Simulation summary

* NbNaF₆ (R-3, #148): HSE06 hybrid DFT calculated minimum direct energy gap 7.69 eV, calculated E_g^SOC 7.64 eV
* orthorhombic GeS₂: GW (G0W0 from r²SCAN) calculated minimum direct energy gap 4.21 eV, quasiparticle renormalization factor Z at the VBM 0.76, Z factor at the conduction band edge 0.79, calculated E_g^SOC 4.14 eV, calculated smallest same-k valence-to-conduction gap with SOC 4.20 eV [experiment: GeS2 (phase not stated): band gap 3.4 eV]
* C₁₈H₂₄N₆O₆S₂ (P-1, #2): HSE06 hybrid DFT calculated minimum direct energy gap 3.81 eV, calculated E_g^SOC 3.81 eV
* Rb5InPb8 (R-3m): HSE06 hybrid DFT calculated minimum direct energy gap 0.41 eV, calculated E_g^SOC 0.50 eV, calculated smallest same-k valence-to-conduction gap with SOC 0.50 eV
* Pd₃BaO₄ (Pm-3n, #223): HSE06 hybrid DFT calculated minimum direct energy gap 0.27 eV, calculated E_g^SOC 0.20 eV, calculated smallest same-k valence-to-conduction gap with SOC 0.20 eV
* MgPb₂Br₆ (C2/m, #12): r²SCAN+rVV10 calculated minimum direct energy gap 3.48 eV, calculated E_g^SOC 2.81 eV
* SnPaSe₃ (P2₁/m, #11): HSE06 hybrid DFT calculated minimum direct energy gap 1.62 eV
* IrYBa₃O₆ (R-3c, #167): GW (G0W0 from r²SCAN) calculated minimum direct energy gap 3.62 eV, quasiparticle renormalization factor Z at the VBM 0.76, Z factor at the conduction band edge 0.82, calculated E_g^SOC 3.40 eV, calculated smallest same-k valence-to-conduction gap with SOC 3.45 eV
* La5InTe8 (I-4): HSE06 hybrid DFT calculated minimum direct energy gap 1.52 eV, calculated E_g^SOC 1.10 eV, calculated smallest same-k valence-to-conduction gap with SOC 1.48 eV
* ZnMn2O4 (I41/a): HSE06 hybrid DFT calculated minimum direct energy gap 2.60 eV [experiment: ZnMn2O4 (spinel, I41/amd): band gap 1.7 eV (p-type)]
* AcSnSbO6 (P-31c): HSE06 hybrid DFT calculated minimum direct energy gap 4.85 eV, calculated E_g^SOC 4.73 eV, calculated smallest same-k valence-to-conduction gap with SOC 4.73 eV
* Li2PoO3 (Cmme): HSE06 hybrid DFT calculated minimum direct energy gap 4.33 eV, calculated E_g^SOC 3.89 eV, calculated smallest same-k valence-to-conduction gap with SOC 3.91 eV
* SnNa₈Si₆O₁₈ (R-3m, #166): HSE06 hybrid DFT calculated minimum direct energy gap 6.05 eV, calculated E_g^SOC 5.96 eV, calculated smallest same-k valence-to-conduction gap with SOC 6.05 eV
* ZnCdPbF₆ (P-31c, #163): HSE06 hybrid DFT calculated minimum direct energy gap 5.66 eV, calculated E_g^SOC 4.95 eV, calculated smallest same-k valence-to-conduction gap with SOC 5.44 eV
* C₁₂H₁₀N₂O₅Pb (Cc, #9): HSE06 hybrid DFT calculated minimum direct energy gap 4.16 eV, calculated E_g^SOC 4.11 eV, calculated smallest same-k valence-to-conduction gap with SOC 4.12 eV
* HgBeTe2 (Cm): r²SCAN+rVV10 calculated minimum direct energy gap 1.14 eV, calculated E_g^SOC 0.96 eV
* LuLiCs₂As₂ (Ibam, #72): HSE06 hybrid DFT calculated minimum direct energy gap 2.13 eV, calculated E_g^SOC 1.82 eV
* Sr₈P₅I (I-4, #82): r²SCAN+rVV10 calculated minimum direct energy gap 1.99 eV, calculated E_g^SOC 1.96 eV
* AlNb₃P₆O₂₄ (R3, #146): HSE06 hybrid DFT calculated minimum direct energy gap 4.54 eV, calculated E_g^SOC 4.49 eV
* TlFeP3O9 (P1): HSE06 hybrid DFT calculated minimum direct energy gap 4.02 eV, calculated E_g^SOC 3.75 eV
* PdCsPS₄ (I4/mcm, #140): HSE06 hybrid DFT calculated minimum direct energy gap 2.79 eV, calculated E_g^SOC 2.69 eV
* SmNiSb (F-43m): HSE06 hybrid DFT (remark: 4f levels left out) calculated minimum direct energy gap 1.53 eV, calculated E_g^SOC 0.49 eV, calculated smallest same-k valence-to-conduction gap with SOC 1.43 eV
* C₂₈H₁₂F₄N₄O₂S₂ (P-1, #2): HSE06 hybrid DFT calculated minimum direct energy gap 0.78 eV, calculated E_g^SOC 0.76 eV
* FrAuS2 (Cmcm): HSE06 hybrid DFT calculated minimum direct energy gap 2.41 eV, calculated E_g^SOC 2.07 eV, calculated smallest same-k valence-to-conduction gap with SOC 2.42 eV